Computed values

MoO2Cl2 adsorbed on a full inhibitor layer of (diethylamino)trimethylsilane (bound by SiMe3(NEt2) + H* → SiC3H9* + C4H11N; 2.8 per nm²) on a-SiO₂ with an OH site density of 4.1 sites/nm² (1.45 nm² periodic slab model) was studied in transition-state theory on optB88-vdW//r2SCAN+rVV10 (remark: not checked against measurements; one patch of a glass that a learned potential made; the slab has a lower form; with estimated vibrations), where its decadic logarithm of the molecular desorption rate constant in s⁻¹ at 250 °C equals 12.0 and its decadic logarithm of the molecular desorption rate constant in s⁻¹ at 400 °C equals 13.0.